Relaxed structures from a DFT study of Ga on P's site in GaP (F-43m)

They can include metastable forms and reference structures, such as a clean host or a free molecule. Learned potentials proposed many of the starting structures, and made any amorphous part.

A periodic cell (Ga129P127, charge -1, net moment 1 μB), relaxed in HSE06:
256
Lattice="-10.9302 10.9302 10.9302 10.9302 -10.9302 10.9302 10.9302 10.9302 -10.9302" pbc="T T T"
Ga 10.859 8.209 -8.209
Ga 8.199 10.916 -8.178
P 6.826 6.825 -6.825
P 12.265 6.832 -6.832
P 9.52 9.549 -6.786
Ga 10.938 5.462 -5.462
Ga 5.463 10.93 -5.462
Ga 8.17 8.201 -5.437
P 6.831 4.099 -4.099
P 12.296 4.091 -4.091
P 4.095 6.833 -4.097
P 9.56 6.828 -4.096
P 6.808 9.566 -4.076
Ga 5.467 2.732 -2.732
Ga 10.932 2.729 -2.729
Ga 16.399 2.732 -2.732
Ga 2.733 5.466 -2.732
Ga 8.199 5.465 -2.732
Ga 13.665 5.468 -2.741
Ga 5.451 8.2 -2.719
Ga 10.931 8.199 -2.742
Ga 8.196 10.933 -2.732
Ga 5.465 13.662 -2.732
P 1.387 1.375 -1.375
P 6.832 1.366 -1.366
P 12.297 1.362 -1.363
P 17.766 1.364 -1.364
P 4.101 4.103 -1.368
P 9.566 4.098 -1.366
P 15.029 4.1 -1.369
P 1.364 6.83 -1.365
P 6.83 6.834 -1.366
P 12.297 6.832 -1.371
P 4.089 9.567 -1.357
P 9.565 9.564 -1.369
P 1.366 12.299 -1.365
P 6.832 12.296 -1.364
P 4.102 15.026 -1.37
Ga 5.451 0.001 -0.001
Ga 10.927 -0.002 0.001
Ga 16.4 -0.003 0.003
Ga 2.752 2.731 0.014
Ga 8.198 2.734 -0.003
Ga 13.664 2.733 -0.001
Ga 0.003 5.46 0.003
Ga 5.468 5.467 0
Ga 10.933 5.467 -0.004
Ga 2.728 8.197 0.004
Ga 8.199 8.201 -0.002
Ga 0.001 10.933 0.001
Ga 5.463 10.934 0.003
Ga 2.731 13.672 0.001
Ga 1.415 -1.415 1.415
P 6.824 -1.365 1.365
P 12.294 -1.367 1.367
P 17.763 -1.369 1.369
P -1.375 1.375 1.387
P 4.143 1.41 1.381
P 9.561 1.365 1.366
P 15.03 1.365 1.364
P 1.369 4.097 1.369
P 6.854 4.122 1.364
P 12.296 4.099 1.364
P -1.366 6.83 1.365
P 4.098 6.831 1.367
P 9.573 6.841 1.363
P 1.367 9.566 1.367
P 6.831 9.566 1.366
P -1.365 12.299 1.366
P 4.098 12.301 1.367
P 1.365 15.036 1.365
Ga 5.432 -2.723 2.723
Ga 10.925 -2.732 2.732
Ga 16.399 -2.736 2.736
Ga 8.188 -0.001 2.731
Ga 13.664 -0.004 2.728
Ga 2.719 0.073 2.721
Ga 10.928 2.731 2.729
Ga 16.394 2.731 2.734
Ga 5.493 2.76 2.729
Ga -2.732 5.466 2.734
Ga 2.736 5.462 2.736
Ga 8.211 5.479 2.731
Ga 13.661 5.465 2.732
Ga 0.004 8.197 2.729
Ga 5.465 8.198 2.731
Ga 10.934 8.202 2.733
Ga 2.732 10.935 2.732
Ga 8.197 10.931 2.734
Ga 0 13.672 2.731
Ga 5.462 13.671 2.735
Ga 2.723 16.428 2.723
Ga 0.014 2.731 2.752
P 6.819 -4.091 4.091
P 12.295 -4.097 4.097
P 9.559 -1.368 4.098
P 15.029 -1.367 4.098
P 4.097 -1.335 4.098
P 1.38 1.41 4.144
P 6.833 1.37 4.102
P 12.293 1.357 4.089
P 17.757 1.368 4.101
P -1.368 4.103 4.101
P 4.105 4.104 4.105
P 9.564 4.099 4.096
P 15.028 4.097 4.095
P -4.097 6.833 4.095
P 1.367 6.831 4.098
P 6.833 6.835 4.097
P 12.297 6.832 4.099
P -1.357 9.567 4.089
P 4.097 9.565 4.097
P 9.565 9.566 4.1
P 1.367 12.301 4.098
P 6.83 12.299 4.099
P -1.371 15.027 4.103
P 4.091 15.041 4.091
Ga 2.723 -2.723 5.433
Ga 5.46 -5.46 5.46
Ga 10.929 -5.462 5.462
Ga 16.391 -5.466 5.466
Ga 8.189 -2.735 5.462
Ga 13.662 -2.731 5.465
Ga -0.002 0.001 5.452
Ga 5.467 -0.008 5.467
Ga 10.926 -0.003 5.463
Ga -2.732 2.732 5.467
Ga 8.198 2.731 5.465
Ga 13.661 2.719 5.451
Ga 2.729 2.761 5.494
Ga -0.001 5.467 5.469
Ga 5.466 5.469 5.466
Ga 10.93 5.461 5.463
Ga -2.719 8.2 5.451
Ga 2.731 8.198 5.465
Ga 8.199 8.197 5.464
Ga -5.462 10.93 5.463
Ga 0.003 10.934 5.463
Ga 5.462 10.931 5.463
Ga -2.732 13.662 5.465
Ga 2.735 13.671 5.462
P 6.829 -6.83 6.83
P 12.298 -6.825 6.825
P 4.091 -4.091 6.819
P 9.561 -4.099 6.83
P 1.365 -1.365 6.824
P 6.839 -1.366 6.839
P 12.295 -1.366 6.831
P -1.367 1.366 6.833
P 4.102 1.37 6.834
P 9.564 1.364 6.832
P 15.026 1.365 6.831
P -4.099 4.099 6.831
P 6.831 4.099 6.832
P 12.294 4.075 6.808
P -6.825 6.825 6.826
P -1.366 6.834 6.831
P 4.097 6.835 6.833
P 9.562 6.829 6.827
P -4.076 9.566 6.808
P 1.366 9.566 6.831
P 6.825 9.562 6.825
P -1.364 12.296 6.832
P 4.099 12.299 6.83
P 1.364 4.122 6.855
Ga 10.939 -8.194 8.194
Ga 8.198 -5.469 8.199
Ga 5.462 -2.735 8.19
Ga 10.929 -2.734 8.197
Ga 2.731 -0.001 8.189
Ga 8.201 -0.003 8.201
Ga 13.659 0.002 8.199
Ga -0.003 2.734 8.198
Ga 5.465 2.731 8.198
Ga 10.928 2.732 8.196
Ga 13.659 5.436 8.17
Ga -2.732 5.465 8.199
Ga 2.73 5.479 8.211
Ga 8.198 5.463 8.198
Ga -5.437 8.201 8.17
Ga -0.003 8.201 8.199
Ga 5.464 8.197 8.199
Ga 10.944 8.178 8.199
Ga -8.178 10.916 8.199
Ga -2.733 10.933 8.196
Ga 2.734 10.931 8.198
Ga 8.194 10.921 8.194
P 12.311 6.786 9.52
P -6.787 9.549 9.52
P 9.566 -6.836 9.566
P 6.83 -4.099 9.562
P 4.098 -1.368 9.559
P 9.567 -1.367 9.567
P 1.366 1.365 9.561
P 6.832 1.364 9.564
P -1.366 4.098 9.566
P 4.096 4.1 9.565
P 9.564 4.097 9.564
P -4.097 6.828 9.56
P 1.363 6.841 9.573
P 6.827 6.829 9.562
P 9.555 9.543 9.555
P -1.37 9.564 9.565
P 4.1 9.566 9.565
Ga 10.877 -10.876 10.876
Ga 8.194 -8.194 10.939
Ga 5.462 -5.463 10.929
Ga 2.732 -2.732 10.926
Ga 8.197 -2.734 10.929
Ga 0.001 -0.001 10.927
Ga 5.463 -0.003 10.926
Ga -2.73 2.729 10.933
Ga 2.729 2.731 10.928
Ga 8.196 2.732 10.928
Ga -5.463 5.463 10.938
Ga -0.004 5.467 10.933
Ga 5.463 5.462 10.93
Ga 10.929 5.478 10.929
Ga -8.211 8.209 10.858
Ga -2.742 8.199 10.931
Ga 2.733 8.202 10.934
Ga 8.199 8.178 10.944
P 6.825 -6.826 12.298
P 4.097 -4.097 12.296
P 1.367 -1.367 12.294
P 6.831 -1.366 12.295
P -1.363 1.363 12.297
P 4.089 1.357 12.294
P -4.092 4.091 12.296
P 1.364 4.099 12.297
P 6.808 4.075 12.295
P -6.833 6.833 12.265
P -1.371 6.832 12.298
P 4.099 6.832 12.297
P 9.52 6.786 12.311
Ga 5.465 -2.732 13.662
Ga 2.728 -0.004 13.664
Ga 8.199 0.002 13.659
Ga -0.002 2.733 13.664
Ga 5.451 2.719 13.661
Ga 8.17 5.436 13.659
Ga -2.741 5.468 13.665
Ga 2.732 5.465 13.662
P 4.098 -1.367 15.029
P 1.364 1.365 15.03
P 6.831 1.365 15.026
P -1.369 4.1 15.029
P 4.095 4.097 15.028
Ga 5.466 -5.466 16.391
Ga 2.736 -2.736 16.399
Ga 0.003 -0.003 16.4
Ga -2.732 2.732 16.399
Ga 2.733 2.731 16.395
P 1.369 -1.369 17.763
P -1.364 1.364 17.766
P 4.101 1.368 17.757

A periodic cell (Ga129P127, charge -2), relaxed in HSE06:
256
Lattice="-10.9302 10.9302 10.9302 10.9302 -10.9302 10.9302 10.9302 10.9302 -10.9302" pbc="T T T"
Ga 10.94 8.208 -8.208
Ga 8.224 10.93 -8.198
P 6.832 6.828 -6.828
P 12.276 6.806 -6.806
P 9.538 9.544 -6.805
P 6.833 12.294 -6.834
Ga 5.467 5.468 -5.467
Ga 10.944 5.451 -5.451
Ga 8.183 8.212 -5.451
Ga 5.468 10.934 -5.465
P 6.831 4.098 -4.098
P 12.297 4.08 -4.08
P 4.098 6.833 -4.098
P 9.56 6.828 -4.099
P 6.812 9.565 -4.079
Ga 5.463 2.731 -2.731
Ga 10.933 2.723 -2.722
Ga 16.397 2.73 -2.73
Ga 2.735 5.462 -2.733
Ga 8.2 5.468 -2.734
Ga 13.666 5.465 -2.736
Ga 5.455 8.201 -2.722
Ga 10.932 8.2 -2.746
Ga 2.73 10.934 -2.731
Ga 8.197 10.934 -2.736
Ga 5.463 13.665 -2.73
P 6.829 1.364 -1.364
P 12.298 1.358 -1.358
P 17.762 1.37 -1.37
P 4.096 4.097 -1.364
P 9.565 4.098 -1.365
P 15.028 4.1 -1.365
P 1.366 6.827 -1.365
P 6.83 6.833 -1.365
P 12.296 6.833 -1.371
P 4.09 9.566 -1.358
P 9.565 9.564 -1.371
P 1.366 12.301 -1.365
P 6.832 12.296 -1.365
P 4.102 15.03 -1.37
Ga 0.01 -0.01 0.01
Ga 5.438 0 0
Ga 10.926 -0.003 0.003
Ga 16.409 -0.002 0.002
Ga 2.732 2.706 0
Ga 8.194 2.733 -0.003
Ga 13.666 2.731 0.002
Ga 0.002 5.452 0.002
Ga 5.465 5.462 -0.003
Ga 10.932 5.467 -0.004
Ga 2.729 8.194 0.003
Ga 8.199 8.2 -0.004
Ga 0.003 10.934 0.003
Ga 5.463 10.934 0.002
Ga 2.73 13.677 0.002
Ga 0 16.422 0
Ga 1.366 -1.366 1.366
P 6.821 -1.366 1.366
P 12.296 -1.366 1.366
P 17.772 -1.366 1.366
P 4.125 1.392 1.386
P 9.559 1.365 1.366
P 15.033 1.365 1.366
P 1.366 4.088 1.366
P 6.851 4.118 1.365
P 12.296 4.099 1.366
P -1.365 6.827 1.366
P 4.097 6.827 1.366
P 9.572 6.84 1.364
P 1.366 9.564 1.366
P 6.831 9.564 1.366
P -1.365 12.301 1.366
P 4.097 12.301 1.366
P 1.366 15.04 1.366
Ga 5.438 -2.732 2.732
Ga 10.926 -2.729 2.729
Ga 16.409 -2.731 2.731
Ga 2.722 -0.009 2.723
Ga 8.184 -0.002 2.731
Ga 13.667 -0.003 2.729
Ga 0 2.706 2.732
Ga 5.479 2.747 2.718
Ga 10.926 2.731 2.73
Ga 16.399 2.733 2.736
Ga -2.733 5.462 2.736
Ga 2.73 5.452 2.731
Ga 8.208 5.475 2.73
Ga 13.66 5.467 2.736
Ga 0.003 8.194 2.729
Ga 5.463 8.194 2.73
Ga 10.933 8.201 2.737
Ga -2.731 10.934 2.73
Ga 2.729 10.935 2.729
Ga 8.199 10.928 2.736
Ga 0.002 13.677 2.731
Ga 5.465 13.666 2.736
Ga 2.732 16.423 2.732
P 6.829 -4.097 4.097
P 12.298 -4.09 4.09
P 9.559 -1.366 4.097
P 15.033 -1.366 4.097
P 4.124 -1.346 4.125
P 1.386 1.392 4.125
P 6.831 1.37 4.102
P 12.294 1.358 4.09
P -1.364 4.097 4.097
P 4.102 4.098 4.102
P 9.565 4.1 4.097
P 15.028 4.098 4.098
P -4.098 6.833 4.098
P 1.366 6.827 4.097
P 6.832 6.832 4.098
P 12.296 6.833 4.103
P -1.358 9.566 4.09
P 4.09 9.562 4.09
P 9.565 9.564 4.103
P 1.366 12.301 4.097
P 6.83 12.295 4.098
P -1.37 15.03 4.102
P 4.096 15.031 4.097
Ga 2.732 -2.732 5.438
Ga 0 0 5.438
Ga 5.463 -5.464 5.464
Ga 10.933 -5.455 5.455
Ga 8.194 -2.736 5.465
Ga 13.666 -2.73 5.463
Ga 5.479 -0.014 5.479
Ga 10.926 -0.002 5.463
Ga -2.731 2.731 5.464
Ga 2.718 2.747 5.48
Ga 8.196 2.73 5.463
Ga 13.66 2.722 5.455
Ga -5.468 5.468 5.467
Ga -0.004 5.462 5.465
Ga 5.463 5.463 5.463
Ga 10.927 5.465 5.469
Ga -2.723 8.201 5.455
Ga 2.73 8.194 5.463
Ga 8.197 8.195 5.469
Ga -5.465 10.934 5.469
Ga 0.002 10.934 5.463
Ga 5.455 10.927 5.455
Ga -2.731 13.665 5.463
Ga 2.735 13.666 5.465
P 6.831 -6.831 6.831
P 12.297 -6.812 6.812
P 4.096 -4.096 6.829
P 9.565 -4.098 6.83
P 1.366 -1.366 6.821
P 12.296 -1.366 6.831
P -1.364 1.364 6.829
P 4.102 1.37 6.831
P 9.565 1.365 6.833
P 15.028 1.365 6.83
P -4.099 4.098 6.831
P 6.832 4.099 6.832
P 12.295 4.079 6.812
P -6.828 6.828 6.832
P -1.366 6.833 6.83
P 4.097 6.832 6.833
P 9.566 6.834 6.833
P -4.08 9.565 6.812
P 1.366 9.564 6.831
P 6.812 9.563 6.812
P -6.834 12.294 6.833
P -1.365 12.296 6.833
P 4.098 12.295 6.83
P 6.85 -1.367 6.851
P 1.365 4.118 6.851
Ga 10.944 -8.183 8.183
Ga 8.2 -5.467 8.2
Ga 5.465 -2.736 8.194
Ga 10.932 -2.736 8.199
Ga 2.73 -0.002 8.184
Ga 8.208 -0.003 8.208
Ga -0.004 2.733 8.194
Ga 5.462 2.73 8.196
Ga 10.927 2.736 8.197
Ga -2.735 5.468 8.2
Ga 2.729 5.475 8.208
Ga 8.199 5.467 8.199
Ga 13.648 5.451 8.183
Ga -5.451 8.212 8.183
Ga -0.004 8.2 8.199
Ga 5.468 8.195 8.197
Ga 10.93 8.198 8.225
Ga -8.198 10.93 8.225
Ga -2.736 10.934 8.197
Ga 2.736 10.928 8.199
Ga 8.183 10.916 8.183
P 12.276 -9.538 9.538
P 12.316 6.806 9.538
P -6.806 9.544 9.538
P 9.538 9.584 9.538
P 9.56 -6.832 9.56
P 6.83 -4.098 9.565
P 4.097 -1.366 9.56
P 9.572 -1.368 9.572
P 1.366 1.365 9.56
P 6.832 1.365 9.565
P -1.366 4.098 9.565
P 4.097 4.1 9.565
P 9.566 4.101 9.566
P -4.1 6.828 9.56
P 1.364 6.84 9.572
P 6.833 6.834 9.566
P -1.371 9.564 9.565
P 4.103 9.564 9.565
Ga 8.183 -8.183 10.944
Ga 5.455 -5.455 10.933
Ga 2.729 -2.729 10.926
Ga 8.199 -2.736 10.933
Ga 0.003 -0.003 10.926
Ga 5.463 -0.002 10.927
Ga -2.723 2.722 10.933
Ga 2.73 2.731 10.927
Ga 8.197 2.736 10.927
Ga -5.451 5.451 10.944
Ga -0.004 5.467 10.933
Ga 5.468 5.465 10.927
Ga -8.208 8.208 10.94
Ga -2.746 8.2 10.932
Ga 2.736 8.201 10.934
Ga 8.224 8.198 10.93
P 9.538 -9.538 12.276
P 6.812 -6.812 12.298
P 4.09 -4.09 12.298
P 1.366 -1.366 12.296
P 6.831 -1.366 12.296
P -1.358 1.358 12.298
P 4.09 1.358 12.295
P -4.08 4.08 12.298
P 1.366 4.099 12.296
P 6.812 4.08 12.295
P -6.806 6.806 12.276
P -1.371 6.833 12.296
P 4.103 6.833 12.297
P 9.538 6.806 12.317
Ga 8.183 5.451 13.649
Ga 5.463 -2.73 13.666
Ga 2.729 -0.003 13.667
Ga 0.002 2.731 13.666
Ga 5.455 2.722 13.66
Ga -2.736 5.465 13.666
Ga 2.736 5.467 13.66
P 4.097 -1.366 15.033
P 1.366 1.365 15.033
P 6.83 1.365 15.028
P -1.365 4.1 15.028
P 4.098 4.098 15.028
Ga 2.73 -2.731 16.409
Ga 0.002 -0.002 16.409
Ga -2.731 2.73 16.397
Ga 2.735 2.733 16.399
P 1.366 -1.366 17.772
P -1.37 1.37 17.762

A periodic cell (Ga129P127, net moment 2 μB), relaxed in DD-r2SCAN (10.7% exact exchange):
256
Lattice="-10.8878 10.8878 10.8878 10.8878 -10.8878 10.8878 10.8878 10.8878 -10.8878" pbc="T T T"
P 6.805 6.806 -6.804
P 12.251 6.803 -6.804
P 9.526 9.526 -6.805
P 6.802 12.252 -6.804
Ga 10.893 5.445 -5.443
Ga 8.168 8.168 -5.442
Ga 13.611 8.162 -5.44
Ga 5.444 10.894 -5.443
Ga 8.161 13.611 -5.44
P 6.824 4.097 -4.091
P 12.25 4.083 -4.081
P 4.096 6.825 -4.091
P 9.536 6.81 -4.087
P 6.809 9.537 -4.087
P 4.082 12.25 -4.081
Ga 10.89 2.723 -2.719
Ga 16.331 2.722 -2.719
Ga 13.61 5.444 -2.719
Ga 8.18 5.461 -2.714
Ga 5.46 8.181 -2.714
Ga 10.895 8.172 -2.722
Ga 2.722 10.89 -2.719
Ga 8.172 10.895 -2.722
Ga 5.443 13.61 -2.719
Ga 2.722 16.331 -2.719
P 12.249 1.359 -1.361
P 17.69 1.359 -1.36
P 9.531 4.086 -1.359
P 14.97 4.083 -1.359
P 12.251 6.807 -1.36
P 6.875 6.875 -1.362
P 4.085 9.532 -1.359
P 9.557 9.557 -1.364
P 6.806 12.251 -1.36
P 4.082 14.971 -1.359
P 1.358 17.69 -1.36
P 6.818 1.348 -1.343
Ga 4.082 4.083 -1.286
P 1.347 6.818 -1.343
Ga 5.427 -0.002 0.01
Ga 10.888 0.001 0.002
Ga 2.643 2.644 -0.034
Ga 8.167 2.738 0.01
Ga 13.609 2.722 0
Ga 19.05 2.717 0.003
Ga -0.003 5.428 0.01
Ga 10.89 5.449 0.003
Ga 5.521 5.522 -0.033
Ga 2.737 8.168 0.01
Ga 8.211 8.211 0.006
Ga 0 10.889 0.002
Ga 5.448 10.891 0.003
Ga 2.721 13.61 0
Ga 2.717 19.051 0.003
P 6.803 -1.362 1.361
P 12.249 -1.362 1.362
P 4.059 1.349 1.364
P 9.527 1.362 1.361
P 14.971 1.362 1.36
P 20.405 1.353 1.365
P 1.348 4.06 1.364
P 6.817 4.106 1.365
P 12.249 4.082 1.361
P -1.362 6.804 1.361
P 4.106 6.817 1.365
P 9.535 6.813 1.365
P 1.361 9.528 1.361
P 6.812 9.536 1.365
P -1.362 12.249 1.362
P 4.082 12.25 1.361
P 1.362 14.971 1.36
P 6.803 14.97 1.36
P 1.353 20.406 1.365
Ga 5.443 -2.723 2.723
Ga 10.886 -2.721 2.723
Ga 16.329 -2.723 2.723
Ga 2.719 -0.013 2.73
Ga 8.163 0.003 2.72
Ga 13.608 0.004 2.719
Ga 19.047 -0.003 2.725
Ga -0.013 2.719 2.73
Ga 5.434 2.731 2.697
Ga 10.888 2.722 2.723
Ga 16.331 2.723 2.721
Ga -2.723 5.444 2.723
Ga 2.731 5.435 2.697
Ga 8.178 5.447 2.73
Ga 13.61 5.442 2.721
Ga 0.002 8.163 2.72
Ga 5.446 8.179 2.73
Ga 10.894 8.169 2.725
Ga -2.722 10.887 2.723
Ga 2.721 10.889 2.723
Ga 8.168 10.894 2.725
Ga 0.003 13.609 2.719
Ga 5.442 13.61 2.721
Ga -2.724 16.33 2.723
Ga 2.723 16.331 2.721
Ga -0.003 19.047 2.725
P 6.804 -4.084 4.084
P 12.248 -4.083 4.088
P 4.083 -1.37 4.089
P 9.525 -1.36 4.083
P 14.973 -1.353 4.079
P 1.358 1.358 4.083
P 6.797 1.368 4.069
P 12.249 1.361 4.084
P -1.37 4.084 4.089
P 4.082 4.083 4.075
P 9.535 4.082 4.089
P 14.97 4.083 4.084
P -4.084 6.805 4.084
P 1.367 6.798 4.069
P 6.807 6.808 4.083
P 12.25 6.802 4.084
P -1.36 9.526 4.083
P 4.082 9.536 4.089
P 9.527 9.527 4.083
P -4.084 12.249 4.088
P 1.36 12.25 4.084
P 6.801 12.251 4.084
P -1.354 14.973 4.079
P 4.082 14.971 4.084
Ga 5.443 -5.444 5.445
Ga 8.164 -2.72 5.444
Ga 13.608 -2.707 5.435
Ga 0 0 5.445
Ga 5.444 0.004 5.437
Ga 10.885 0.002 5.444
Ga 2.722 2.722 5.436
Ga 8.162 2.721 5.437
Ga 13.61 2.722 5.445
Ga -5.445 5.443 5.445
Ga 0.003 5.444 5.437
Ga 5.443 5.443 5.436
Ga 10.891 5.442 5.448
Ga -2.721 8.164 5.444
Ga 2.721 8.162 5.437
Ga 8.165 8.166 5.445
Ga 13.608 8.16 5.444
Ga 0.001 10.886 5.444
Ga 5.442 10.892 5.448
Ga 10.885 10.886 5.446
Ga -2.708 13.609 5.435
Ga 2.722 13.61 5.445
Ga 8.159 13.609 5.444
P 6.803 -6.804 6.807
P 4.083 -4.085 6.808
P 9.524 -4.082 6.808
P 1.365 -1.359 6.804
P 6.803 -1.358 6.802
P 12.248 -1.359 6.808
P -1.359 1.366 6.804
P 4.084 1.363 6.8
P 9.523 1.362 6.802
P -4.086 4.084 6.808
P 1.362 4.084 6.8
P 6.802 4.082 6.8
P 12.251 4.082 6.808
P -6.805 6.803 6.807
P -1.358 6.804 6.802
P 4.081 6.803 6.8
P 9.524 6.8 6.804
P -4.083 9.525 6.808
P 1.362 9.524 6.802
P 6.8 9.525 6.804
P 12.243 9.517 6.801
P -1.36 12.248 6.808
P 9.516 12.244 6.801
P 4.081 12.251 6.808
Ga 13.534 -5.369 8.093
Ga -5.37 13.535 8.093
Ga 8.163 -5.445 8.169
Ga 5.443 -2.72 8.165
Ga 10.876 -2.711 8.167
Ga 2.726 0.004 8.163
Ga 8.161 0.004 8.164
Ga 0.003 2.726 8.163
Ga 5.443 2.723 8.162
Ga 10.885 2.722 8.165
Ga -2.72 5.444 8.165
Ga 2.722 5.443 8.162
Ga 8.162 5.44 8.163
Ga -5.446 8.164 8.169
Ga 0.004 8.162 8.164
Ga 5.439 8.162 8.163
Ga 10.881 8.158 8.166
Ga -2.711 10.876 8.167
Ga 2.721 10.886 8.165
Ga 8.158 10.882 8.166
P 9.521 -6.808 9.529
P 6.803 -4.081 9.527
P 4.083 -1.359 9.526
P 9.519 -1.354 9.531
P 1.372 1.373 9.524
P 6.802 1.363 9.527
P 12.246 1.362 9.527
P -1.359 4.084 9.526
P 4.082 4.083 9.524
P 9.524 4.082 9.526
P -4.082 6.804 9.527
P 1.363 6.803 9.527
P 6.792 6.793 9.524
P -6.809 9.522 9.529
P -1.354 9.52 9.531
P 4.081 9.525 9.526
P 9.496 9.496 9.524
Ga 5.444 -5.444 10.888
Ga 2.723 -2.719 10.888
Ga 8.164 -2.723 10.89
Ga 0.019 0.019 10.889
Ga 5.443 0.001 10.888
Ga -2.72 2.724 10.888
Ga 2.727 2.727 10.889
Ga 8.164 2.722 10.888
Ga -5.444 5.444 10.888
Ga 0 5.444 10.888
Ga 5.438 5.439 10.889
Ga 10.885 5.442 10.888
Ga 8.146 8.147 10.889
Ga -2.723 8.165 10.89
Ga 2.721 8.165 10.888
Ga 10.842 10.843 10.894
Ga 5.441 10.885 10.888
P 6.804 -6.804 12.249
P 4.082 -4.084 12.247
P 1.365 -1.357 12.25
P -1.357 1.365 12.25
P -6.805 6.804 12.249
P 9.522 6.801 12.25
P 6.8 9.523 12.25
P 6.804 -1.36 12.25
P 4.084 1.362 12.25
P 1.362 4.084 12.25
P 6.803 4.082 12.25
P -1.361 6.804 12.25
P 4.081 6.804 12.25
Ga 5.444 -2.726 13.607
Ga 2.723 0.001 13.611
Ga 0.001 2.724 13.611
Ga 5.445 2.721 13.611
Ga -2.727 5.445 13.607
Ga 2.72 5.445 13.611
P 4.08 -1.369 14.966
P 1.359 1.36 14.972
P -1.37 4.08 14.966
P 4.082 4.083 14.972
Ga 5.445 -0.015 16.323
Ga 2.722 2.722 16.328
Ga -0.016 5.445 16.323
Ga 5.443 5.444 16.328
P 4.068 1.341 17.685
P 1.34 4.069 17.685
Ga 2.705 -0.015 19.062
Ga -0.016 2.705 19.062
P 1.29 1.291 20.413
